Crystal, Symmetry, Case, Method, Remark, Result
Au3InSb2, I4/mmm, -, DFT (r2SCAN), -, a-axis length 3.982 angstrom; c-axis length 17.50 angstrom; calculated density 11.36 g/cm3; ⟨d_NN⟩ 2.782 angstrom; min. internuclear distance 2.740 angstrom
SrSb₂ (110), "P2₁/m, no. 11", thickness t = 12.7 Å, DFT (r2SCAN), -, density of states N(E) averaged over approximately E_F ± 0.2 eV 0.453 states/eV per atom
BaCaZn (010), "C2/m, no. 12", thickness t = 6.7 Å, DFT (r2SCAN), -, vacuum work function 2.45 eV
CsCdN₃O₆, "R3, no. 146", "neutral Hᵢ, 33-atom cell, μ_i = μ_i(pure element)", PET-OMat-S (machine-learned potential), -, formation energy 0.47 eV
Ca2FeIrO6, C2/m, -, DFT (r2SCAN), not the ground state, a-axis length 9.373 angstrom; unit-cell parameter b 5.449 angstrom; c-axis length 5.497 angstrom
IrNi₃CuAl₅ (110), "P4mm, no. 99", thickness t = 6.2 Å, HISS, -, vacuum work function 4.87 eV
RuCo₂CuAl₄, "R3̄m, no. 166", -, hybrid DFT (HSE06), -, density of states N(E) averaged over approximately E_F ± 0.4 eV 0.463 states/eV per atom
Ca₃La₅Se₈, "R3̄m, no. 166", "neutral Vac_{La} (site 3 of 3), 32-atom cell, μ_i = μ_i(pure element)", WC, doubtful: it includes the strain energy of another functional's geometry, formation energy 2.18 eV